Computed values

Formula & Space group & Method & Remark & Energy of mixing from CuGa2AsTe2 and AgGa2AsTe2 in the I-4m2 structure [meV/atom] \\
\hline
AgAs2CuGa4Te4 & C222 & PBEsol+U+SOC & doubtful: it includes the strain energy of another functional's geometry & 3.419 \\